Calculated properties

Ce2 Pu1 Rb3 Se6 (C2/m, monoclinic)
functional: r²SCAN+rVV10
Ce magnetic moment: 1.02 Bohr magnetons
Pu magnetic moment: 4.83 Bohr magnetons

Fe4 Mo1 Ta1 (P-3m1, trigonal)
functional: r2SCAN
Ta magnetic moment: -0.36 Bohr magnetons
Mo magnetic moment: 0.24 Bohr magnetons